DFT results

Calculations on a Si atom (bonded to 4 O, and to Ni of the surface) of intact adsorbed Si(OEt)4 on bare NiAl(110) (coverage 1.08 per nm²) with RPBE ΔSCF on r2SCAN+rVV10 geometries (remark: not checked against measurements; partly dissociated, with a bond stretched by over 18%) yield a core-level Si 2p3/2 binding-energy shift (relative to Si bonded to 4 O in gaseous Si(OEt)4, after adding the adsorbate-free surface's work function) of -1.04 eV. With HSE06 ΔSCF on r2SCAN+rVV10 geometries, we obtain for a Si atom (in Cl3Si2; bonded to 3 Cl and Si) of the adsorbed product of the step O-H* + (O)2Si(SiCl3)Cl* → (O)3Si(SiCl3)* + HCl (earlier: Si2Cl6 binds at O-H and loses Cl as HCl, then the grafted group loses Cl as HCl to another O-H; SiCl3 = trichlorosilyl) on amorphous SiO2 with 4.1 OH groups/nm² (at a coverage of 0.69/nm²) (remark: not checked against measurements; one small patch, and a learned potential made the glass; the surface is metastable, as it has a lower form; the product may have lower forms) a Si 2p3/2 core-level shift with respect to Si bound to 3 Cl and another Si in gaseous Si2Cl6 of -0.61 eV. Calculations on a Si atom (in SiH2; bonded to 2 H, and to O and Al of the surface) of reacted SiH2 (turned into H3OSi (with OH from the slab, on Al)) on amorphous Al2O3 with 7.2 OH groups/nm² (at a coverage of 0.90/nm²) with r2SCAN ΔSCF on r2SCAN+rVV10 geometries (remark: not checked against measurements; one small patch, and a learned potential made the glass; the surface is metastable, as it has a lower form; other products may be lower) yield a XPS chemical shift of Si 2p3/2 vs. Si bonded to 2 H in SiH2(g) of -2.85 eV, an initial-state contribution to the silicon 2p3/2 chemical shift from silicon with 2 bonded hydrogen neighbours in SiH2 vapour of -0.98 eV and a screening contribution to the Si 2p3/2 binding energy shift with respect to Si bound to 2 H atoms in gaseous SiH2 of -1.87 eV. With PBEsol ΔSCF on r2SCAN+rVV10 geometries, we obtain for a Si atom (in ClSi; bonded to Cl, and to 3 Ir of the surface) of reacted SiH3Cl (split into ClSi (on Ir) and 3 × H (on Ir)) on bare Ir(111) (coverage 0.98 per nm²) (remark: not checked against measurements; other products may be lower) a ΔE_B(Si 2p3/2) relative to Si bound to 3 H and Cl in gaseous SiH3Cl, after adding the work function Φ of the adsorbate-free surface of -1.93 eV.